Calculated properties

| Formula | Symmetry | Theory | Density [g cm⁻³] | Decomposition energy (negative if stable) [meV atom⁻¹] | Energy of cohesion [eV/atom] |
|---|---|---|---|---|---|
| Lu2Sc2Hf3O12 | P-1 | DFT (r2SCAN) | 8.40 | 11 | 7.51 |